When IrSiO4 in P21 is calculated with DFT-r2SCAN, the formation energy is -1.9 eV per atom.
We ran DFT-r2SCAN on Cr3Ru13Si16 in R3 and found that its formation energy is -0.6 eV per atom.
We ran DFT-r2SCAN on Ga4Fe10V5Ge in I4/m, tetragonal and found that its formation energy is -0.2 eV per atom.
We ran r²SCAN+rVV10 on SnCu3O5 in P1, triclinic and found that its formation energy is -1.1 eV per atom.
We ran DFT-PBEsol on SnMn4Ti2Ge in P4/mmm, tetragonal and found that its formation energy is -0.2 eV per atom.
When AgMoSi2 in P21, monoclinic is calculated with DFT-r2SCAN, the formation energy is 0.1 eV per atom.
When Sc2Zn2O5 in C2/c, monoclinic is calculated with DFT-r2SCAN, the formation energy is -2.8 eV per atom.
We ran r²SCAN+U+rVV10 on TiGeO3 in R-3, rhombohedral and found that its formation energy is -2.4 eV per atom.
We ran DFT-r2SCAN on CoAc2N2 in I4/mmm, tetragonal and found that its formation energy is -1.0 eV per atom.
When MoFeO4 in P-1, triclinic is calculated with r²SCAN+U, the formation energy is -1.8 eV per atom. Experimentally, MoFeO4 (phase not stated) has a formation enthalpy of -1075 kJ/mol, or -1.8569 eV/atom (298 K).
We ran DFT-r2SCAN on NbSc2O5 in P21/c, monoclinic and found that its formation energy is -3.4 eV per atom.
We ran r²SCAN+U on Fe2NiO4 in Ima2, orthorhombic and found that its formation energy is -1.6 eV per atom. Measurements on Fe2NiO4 (Fd-3m) find a formation enthalpy of -1081.1 kJ/mol.